low-density amorphous InGaZnO₄ (4.75 g/cm³), Zn atom (bonded to 3 O; 3.52 Å from the defect) at interstitial H (charge +1; as a hydroxyl; nearest metals Zn at 2.5 Å, In at 2.6 Å, Zn at 2.6 Å, In at 2.8 Å and In at 3.0 Å) by LAK on r2SCAN geometries (remark: such values missed their lab check; a learned potential made the glass) => zinc-67 quadrupolar coupling C_Q -46.7 MHz